DFT results

Crystal, Symmetry, Theory, Result
Tc2W2NaK3O12, "I-4m2, no. 119", r²SCAN+rVV10, formation enthalpy -2.19 eV/atom
Y2ScIr, P21/c, PBE, crystallographic density D_x 6.82 g cm⁻³; E_hull (compound itself excluded from the hull) 21 meV per atom; energy of cohesion 5.53 eV/atom; total DOS at the Fermi energy 1.16 per eV per atom
TlCu3O2 (thallium copper oxide), "P-3m1, no. 164", r²SCAN, volume 16.1 Å3/atom
CsMnCrS2, Cccm, r²SCAN, theoretical direct band gap 1.31 eV
Y2Mg2S5 (yttrium magnesium sulfide), "Cmcm, no. 63", HSE06, theoretical direct band gap 2.95 eV
CoCrO(PO4), C2/c, PBE+U, total magnetic moment per atom 0.00 μ_B/atom
CsYMgTeSe2, Cmcm, r²SCAN+rVV10, volume 34.2 Å3/atom
Ba3PN, Pm-3m, r²SCAN+rVV10, crystallographic density D_x 4.95 g cm⁻³; energy of cohesion 3.89 eV/atom
Zr-Al compound Zr5Al4, "P63/mcm, no. 193", r²SCAN, crystallographic density D_x 5.24 g cm⁻³; E_hull (compound itself excluded from the hull) 64 meV per atom; energy of cohesion 5.21 eV/atom; total DOS at the Fermi energy 0.68 per eV per atom
Sc2CI2, "R-3m, no. 166", r²SCAN+rVV10, formation enthalpy -1.10 eV/atom
TiGeO4, "I41md, no. 109", r²SCAN, total magnetic moment per atom 0.00 μ_B/atom
Ca4FeO5, Cm, r²SCAN+U, crystallographic density D_x 3.79 g cm⁻³; E_hull (compound itself excluded from the hull) 33 meV per atom